rev-vdW-DF2 predicts that the CF$_3$COOH adsorption complex on clean Ru(0001) (0.99 intact molecules per nm²) has a shortest bond from adsorbate C to surface Ru of 2.13 Å.